Si (Fd-3m) doped with 1.56 at.% substitutional Zn (7.7×10²⁰ cm⁻³), periodic array of neutral dopants, at the undoped r2SCAN lattice, no spin-orbit coupling
functional: r2SCAN meta-GGA
remark: not checked against measurements
εv − εF for the undoped host with a jellium background at matched hole concentration: 0.394 eV

Te-site-doped CdTe (F-43m) with 4.5×10²⁰ As atoms per cm³ (3.12% of that sublattice), periodic array of neutral dopants, at the undoped r2SCAN+rVV10 lattice, no spin-orbit coupling
functional: r2SCAN meta-GGA
remark: not checked against measurements
εv − εF for the undoped host with a jellium background at matched hole concentration: 0.126 eV

diamond (Fd-3m) with 3.12% of the C atoms replaced by B (5.5×10²¹ cm⁻³), periodic array of neutral dopants, at the undoped r2SCAN lattice, no spin-orbit coupling
functional: LAK on r2SCAN geometries
remark: not checked against measurements; the Fermi level is uncertain
hole Fermi energy measured down from the top of the valence band: 0.761 eV
CBM position above EF: 5.362 eV

Al-site-doped AlP (F-43m) with 3.8×10²⁰ Be atoms per cm³ (1.56% of that sublattice), periodic array of neutral dopants, at the undoped r2SCAN lattice, no spin-orbit coupling
functional: LAK on r2SCAN geometries
remark: not checked against measurements
depth of EF below the valence-band edge for rigid undoped-host bands with the same hole count: 0.080 eV
rigid-band DOS at EF of the host at the same p-type carrier concentration: 7e+21 per eV per cm³

GaSb (space group F-43m) doped with Ge to 1.1×10²¹ cm⁻³ (6.25% substitution of Sb), periodic array of neutral dopants, at the undoped r2SCAN+rVV10 lattice, no spin-orbit coupling
functional: LAK on r2SCAN geometries
remark: not checked against measurements
εv − εF for the undoped host with a jellium background at matched hole concentration: 0.387 eV

cubic BN (F-43m) with Be on 6.25% of the B sites (5.3×10²¹ cm⁻³), periodic array of neutral dopants, at the undoped r2SCAN lattice, no spin-orbit coupling
functional: r2SCAN meta-GGA
remark: not checked against measurements
depth of EF below the valence-band edge for rigid undoped-host bands with the same hole count: 0.505 eV
rigid-band DOS at EF of the host at the same p-type carrier concentration: 1.6e+22 per eV per cm³

In-site-doped InAs (F-43m) with 2.8×10²⁰ Hg atoms per cm³ (1.56% of that sublattice), periodic array of neutral dopants, at the undoped r2SCAN+rVV10 lattice, no spin-orbit coupling
functional: LAK on r2SCAN geometries
remark: not checked against measurements
εv − εF for the undoped host with a jellium background at matched hole concentration: 0.111 eV

2H-MoSe2 (P63/mmc) containing 2.0×10²¹ cm⁻³ substitutional Sb_Se defects (6.25% of Se sites), bulk layered crystal, periodic array of neutral dopants, at the undoped r2SCAN+rVV10 lattice, no spin-orbit coupling
functional: HSE06 on r2SCAN+rVV10 geometries
remark: not checked against measurements
depth of EF below the valence-band edge for rigid undoped-host bands with the same hole count: 0.461 eV
rigid-band DOS at EF of the host at the same p-type carrier concentration: 1.3e+22 per eV per cm³

2H-MoTe2 (P63/mmc) with V on 4.17% of the Mo sites (5.4×10²⁰ cm⁻³), bulk layered crystal, periodic array of neutral dopants, at the undoped r2SCAN+rVV10 lattice, no spin-orbit coupling
functional: r2SCAN on r2SCAN+rVV10 geometries
remark: not checked against measurements; the sampled k-points may miss some valleys
hole Fermi energy measured down from the top of the valence band: 0.106 eV
CBM position above EF: 0.955 eV

P-4m2 phase of Si3Ge with thallium substituted for 3.12% of its germanium atoms (3.8×10²⁰ dopants per cm³), ordered alloy, periodic array of neutral dopants, at the undoped r2SCAN lattice, no spin-orbit coupling
functional: HSE06 on r2SCAN geometries
remark: not checked against measurements
hole Fermi energy measured down from the top of the valence band: 0.179 eV
CBM position above EF: 0.904 eV

antimony-doped 2H-WSe2 (P63/mmc) at a doping level of 6.7×10²⁰ atoms/cm³ (2.08% Se-site substitution), bulk layered crystal, periodic array of neutral dopants, at the undoped r2SCAN+rVV10 lattice, no spin-orbit coupling
functional: LAK on r2SCAN+rVV10 geometries
remark: not checked against measurements
depth of EF below the valence-band edge for rigid undoped-host bands with the same hole count: 0.300 eV
rigid-band DOS at EF of the host at the same p-type carrier concentration: 5.2e+21 per eV per cm³

AlP (F-43m) with Be on 6.25% of the Al sites (1.5×10²¹ cm⁻³), periodic array of neutral dopants, at the undoped r2SCAN lattice, no spin-orbit coupling
functional: LAK on r2SCAN geometries
remark: not checked against measurements
εv − εF for the undoped host with a jellium background at matched hole concentration: 0.205 eV

Te-site-doped ZnTe (F-43m) with 2.8×10²⁰ As atoms per cm³ (1.56% of that sublattice), periodic array of neutral dopants, at the undoped r2SCAN+rVV10 lattice, no spin-orbit coupling
functional: r2SCAN meta-GGA
remark: not checked against measurements
depth of EF below the valence-band edge for rigid undoped-host bands with the same hole count: 0.102 eV
rigid-band DOS at EF of the host at the same p-type carrier concentration: 4.2e+21 per eV per cm³